Calculated properties

Task: estimate the harmonic transition-state theory on optB88-vdW//rev-vdW-DF2 result for the reaction CH2NH* → CHNH* + H* on Mo(321) (remark: the same calculation in rev-vdW-DF2 missed its lab check on barriers).
Answer: log10 of the forward rate constant in s⁻¹ at 200 °C 9.3, log10 of the forward rate constant in s⁻¹ at 300 °C 10.0, log10 of the forward rate constant in s⁻¹ at 400 °C 10.5, log10 of the site-normalized backward rate constant in s⁻¹ at unit coverages, 300 °C 5.1 and log10 of the probability of reaction per surface impingement from the gas at 300 °C 0.0

Task: estimate the harmonic transition-state theory on RPBE//rev-vdW-DF2 result for the decomposition of surface-bound CHCHCHCHC to surface-bound CCHCHCHC and hydrogen adatom on Ru(0001).
Answer: log10 of the forward rate constant in s⁻¹ at 200 °C 12.4, log10 of the forward rate constant in s⁻¹ at 300 °C 12.5, log10 of the forward rate constant in s⁻¹ at 400 °C 12.7 and log10 of the site-normalized backward rate constant in s⁻¹ at unit coverages, 300 °C 8.1